rev-vdW-DF2//r2SCAN+rVV10 predicts that the reaction Ru(acac)3 → Ru(acac)2* + acac* (Ru(acac)3 = tris(acetylacetonato)ruthenium) on bare Cu(111) (1.48 nm² cell) (remark: not checked against measurements) has a reaction energy to the adsorbed products, relative to the separated reactants of -0.77 eV.
transition-state theory on optB88-vdW//r2SCAN+rVV10 predicts that the reaction O-H* + Ru(tmm)(CO)3 → O-Ru(CO)3(tmm·H)* (Ru(tmm)(CO)3 = tricarbonyl(trimethylenemethane)ruthenium) at a full inhibitor layer of (dimethylamino)trimethylsilane (bound by SiMe3(NMe2) → SiC3H9* + C2H6N*; 0.7 per nm²) on dried amorphous SiO2, with strained, exposed Si and 1.4 free OH per nm² (1.45 nm² cell, gas at 10 Pa) (remark: not checked against measurements; one patch of a glass that a learned potential made; the slab has a lower form; with estimated vibrations) has an Arrhenius E_a of the reaction from the adsorbed state at 250 °C of 1.09 eV, a log10[k(250 °C)/s⁻¹] for the adsorbed precursor state reacting of 2.2, a log k_b (base 10, backward reaction, s⁻¹) at 250 °C of 1.8 and a log10 of the forward turnover frequency in s⁻¹ at 250 °C, neglecting the reverse reaction of -3.3.
transition-state theory on optB88-vdW//r2SCAN+rVV10 gives the reaction O-H* + RuO4 → O-RuO3(OH)* on OH-terminated amorphous Al2O3 (7.2 OH nm⁻²) (cell footprint 1.11 nm², gas pressure set to 10 Pa) (remark: r2SCAN+rVV10 missed its lab check on sticking probabilities; one patch of a glass that a learned potential made; the slab has a lower form) a log k_b (base 10, backward reaction, s⁻¹) at 250 °C of 4.8.
transition-state theory on optB88-vdW//r2SCAN+rVV10 predicts that the reaction SiMe2(tBu)(NMe2) → C8H20NSi* + H* (by C-H scission; SiMe2(tBu)(NMe2) = (tert-butyl)(dimethylamino)dimethylsilane) on bare tungsten(110) (cell footprint 1.13 nm², gas pressure set to 10 Pa) (remark: r2SCAN+rVV10 missed its lab check on sticking probabilities) has an Arrhenius E_a of the reaction from the adsorbed state at 250 °C of 0.34 eV, a log10[k(250 °C)/s⁻¹] for the adsorbed precursor state reacting of 9.3, a log k_b (base 10, backward reaction, s⁻¹) at 250 °C of 0.5 and a log10 of the reaction probability per surface collision at 250 °C of -1.6.